low-density a-InGaZnO₄ model with ρ = 4.75 g·cm⁻³, Ga atom (bonded to 4 O; 3.86 Å from the defect) at an O vacancy (charge 0; the missing O was bonded to 1 In, 1 Ga and 1 Zn; nearest metals In at 1.5 Å, Zn at 1.7 Å, Ga at 2.7 Å, Zn at 2.9 Å and Zn at 3.5 Å)
functional: r2SCAN meta-GGA
remark: such values missed their lab check; a learned potential made the glass; includes a lasting rearrangement of the glass
⁷¹Ga quadrupole coupling C_Q (eQV_zz/h): -17.6 MHz
asymmetry ηQ of the quadrupole coupling tensor: 0.69

(101)-oriented α-cristobalite SiO₂ with a single-silanol surface concentration of 4.9 × 10¹⁴ cm⁻², C atom (in C2H6GaO; bonded to 2 H, C and Ga) of the adsorbed product of the step O-GaEt2* + H2O → O-GaEt(OH)* + C2H6 (earlier: GaEt3 binds at O-H and loses Et as C2H6), surface coverage 0.61 nm⁻²
functional: PBEsol ΔSCF on r2SCAN+rVV10 geometries
remark: not checked against measurements; the product may have lower forms
core-level C 1s binding-energy shift (relative to C bonded to 2 H, C and Ga in gaseous GaEt3): 0.48 eV